With MACE-MPA-0 (machine-learned potential), we obtain for a neutral O-site vacancy (3-fold site) in rhombohedral NaTiO₂ (R3m) (28 atoms per supercell, pure elements as reference) a formation enthalpy of 5.91 eV.